LaSc2Ga3 (P4/mmm), +0.8% biaxial strain in the (001) plane | PBEsol | cell volume per atom 21 Å3/atom
MgAgZn$_2$Se$_4$ (magnesium silver zinc selenide) (I-42m) | HSE06 (remark: without LO-TO splitting) | ω$_{max}$(Γ) 277 cm-1